LDA predicts that half-Heusler MgCuSn (110) (film thickness 8.7 Å) (remark: doubtful: it includes the strain energy of another functional's geometry) has a surface energy of 1.1 J m⁻².
PBEsol gives ordered Ge0.5Si0.5O2 (010) (space group Cmmm) (film thickness 15.3 Å) a surface energy of 1.2 J m⁻².
PBE gives the (100) surface plane of hafnium nickel silicide (HfNi2Si2) (space group I4/mmm) (film thickness 5.6 Å) (remark: doubtful: it includes the strain energy of another functional's geometry) a surface energy of 2.2 J m⁻².
r2SCAN predicts that Li2PbGeS4 (100) (space group I-42m) (film thickness 16.2 Å) has a surface energy of 0.5 J m⁻².
LDA predicts that wurtzite cadmium monoxide (10-10) (film thickness 15.5 Å) has a surface energy of 1.0 J m⁻². Measurements on CdO (Fm-3m) find a mean surface energy of 0.5 J/m² (rough surface enthalpy from heat of dissolution of powder, heat of solution calorimetry).
PET-OMat-S (machine-learned potential) predicts that the (010) surface of BeZnSTe (space group Cm) (3.9 Å film) has a surface energy of 0.2 J m⁻².
r2SCAN gives the (010) surface of Ge2Sb2Te5 (space group Cm) (6.0 Å film) a surface energy of 0.1 J m⁻².
PBE predicts that the (100) surface plane of lanthanum nickel silicide (LaNiSi) (space group I41md) (film thickness 6.3 Å) has a surface energy of 1.3 J m⁻².
PBE gives Cd4SSeTe2 (010) (space group Cm) (film thickness 8.8 Å) (remark: doubtful: it includes the strain energy of another functional's geometry) a surface energy of 0.2 J m⁻².
PBEsol gives the (10-10) surface plane of tantalum molybdenum nitride (TaMoN2) (space group P-3m1) (film thickness 5.0 Å) a surface energy of 2.2 J m⁻².
PET-OMAD-S (machine-learned potential) gives the (100) surface plane of vanadium tungsten carbide (VWC) (space group Pmn21) (film thickness 7.4 Å) a surface energy of 3.6 J m⁻².
PBE gives the (110) surface of CoPt2Ni (space group Pmmm) (6.5 Å film) a surface energy of 1.7 J m⁻².